Al at the coincidence interface of Ru(0001) with O-terminated α-quartz SiO2(0001) (substituting for Ru on the interface plane, one solute atom per 0.82 nm², matched at 13:4 surface cells, rotated by 13.9°, SiO2 strained by -0.9% and -0.9%) was studied in DFT (r2SCAN) (remark: not checked against measurements; an idealized interface, with no sites tried inside the SiO2; may depend strongly on the coverage), where its solute segregation energy, referenced to a substitutional site in bulk Ru (negative values favour segregation) equals -1.66 eV. Within DFT (r2SCAN), Zr at the Ru(0001)/Si-terminated 3C-SiC(111) coincidence interface (solute on the most compressed Ru site, one per 0.76 nm², 4:3 cell match, 30° rotation, SiC strain 1.4% and 1.4%) (remark: not checked against measurements; an idealized interface, with no sites tried inside the SiC) is found to have a solute segregation energy, referenced to a substitutional site in bulk Ru (negative values favour segregation) of 0.12 eV. Mn at the Σ13 (31-40)[0001] STGB in hcp Ru (Ru substitutional site, 3.2 Å off the boundary plane, 1 solute/0.83 nm²) was studied in DFT (r2SCAN) (remark: this method missed its lab check), where its solute segregation energy, referenced to a substitutional site in bulk Ru (negative values favour segregation) equals -0.14 eV. S at the coincidence interface of Ru(0001) with bcc Ta(110) (substituting on the most open Ru site, one solute atom per 0.76 nm², matched at 6:5 surface cells, rotated by 19.5°, Ta strained by 0.2% and -1.8%) was studied in DFT (r2SCAN) (remark: not checked against measurements; an idealized interface, with no sites tried inside the Ta), where its solute segregation energy, referenced to a substitutional site in bulk Ru (negative values favour segregation) equals -1.68 eV. interfacial F in the Ru(0001)/N-TiN(111) coincidence interface (N-terminated TiN) (areal solute density 1/1.01 nm⁻², commensurate 16:13 surface cells, θ = 13.9°, ε(TiN) = 0.3%, 0.3%) was studied in DFT (r2SCAN) (remark: not checked against measurements; an idealized interface, with no sites tried inside the TiN), where its solute binding energy at the most stable site relative to a substitutional site in bulk Ru, negative if bound equals -2.37 eV. Within DFT (PBEsol), Cl at the Ru(0001)/Ti(0001) coincidence interface (area per solute 1.01 nm², surface cell ratio 16:13, relative rotation 13.9°, residual Ti strain 2.2% / 2.2%) (remark: not checked against measurements; an idealized interface, with no sites tried inside the Ti; a lower structure may exist; a lower, rearranged form isn't counted) is found to have a solute binding energy at the most stable site relative to a substitutional site in bulk Ru, negative if bound of -1.81 eV. S at the coincidence interface between Ru(0001) and bilayer graphene (solute replacing Ru at its most open site, area per solute 0.82 nm², 13:16 surface unit-cell matching, misorientation 13.9°, graphene ε = -1% / -1%) was studied in r²SCAN+rVV10 (remark: not checked against measurements; an idealized interface, with no sites tried inside the graphene), where its solute segregation energy, referenced to a substitutional site in bulk Ru (negative values favour segregation) equals -2.63 eV. Within RPBE, niobium segregated at the Ru(0001)∥Ta-terminated WC-type TaN(0001) coincidence interface (areal solute density 1/1.01 nm⁻², commensurate 16:13 surface cells, θ = 13.9°, ε(TaN) = 2.2%, 2.2%) (remark: not checked against measurements; an idealized interface, with no sites tried inside the TaN) is found to have a solute binding energy at the most stable site relative to a substitutional site in bulk Ru, negative if bound of -0.20 eV.